Simulation summary

Q: What does ωB97M-V//ωB97X-D3(BJ) give for gaseous GaH3(PH3) (name: trihydrido(phosphine)gallium)?
A: The P 3p character of the added electron's orbital after structural rearrangement of the anion is 60 %, the H 1s character of the added electron's orbital after structural rearrangement of the anion is 18 %, the Ga 4p character of the added electron's orbital after structural rearrangement of the anion is 16 % and the root-mean-square radius of the orbital occupied by the excess electron in the rearranged anion is 2.3 Å.